Computed values

Compound	Space group	Method	Remark	Highest optical phonon frequency at Γ [cm-1]
ordered SnZr0.5Ti0.5O3	P4mm	MACE-MPA-0 (machine-learned potential)	without LO-TO splitting	808